DFT results

As2 Ga3 In3 P2 Sb2 (space group Pmn21, no. 31), periodic 2/2 multilayer by r2SCAN meta-GGA => mean separation ⟨d⟩ between gallium and its 4 closest neighbors 2.513 Å
InGaP2 (space group Pca21), 2 + 2 superlattice by DFT (PBE) => mean separation ⟨d⟩ between gallium and its 4 closest neighbors 2.399 Å
ordered In0.25Ga0.25Al0.5P (space group Pm, no. 6), periodic 1/1 multilayer by DFT (PBEsol) => mean separation ⟨d⟩ between gallium and its 4 closest neighbors 2.388 Å, mean separation ⟨d⟩ between indium and its 4 closest neighbors 2.508 Å
Al1 B1 Ga1 P4 Sc1 (space group Pm, no. 6), periodic 1/1 multilayer by DFT (PBE) => mean separation ⟨d⟩ between gallium and its 4 closest neighbors 2.379 Å, mean separation ⟨d⟩ between scandium and its 4 closest neighbors 2.573 Å
ordered In0.5Al0.25Ga0.25N (space group P2221, no. 17), periodic 2/2 multilayer by DFT (PBE) => mean separation ⟨d⟩ between gallium and its 4 closest neighbors 1.977 Å